Simulation summary

[r2SCAN+D4] Sb2Te3 (space group P21/m, No. 11): hole effective mass (harmonic mean over directions) = 0.446 m_0, median energy of optical transitions = 1.628 eV [lab value: Sb2Te3 (R-3m): hole mass 0.34 m_e (300 K)]
[r2SCAN+rVV10] C26H34N4 (space group P-1, No. 2), at 2 GPa: hole effective mass (harmonic mean over directions) = 1.380 m_0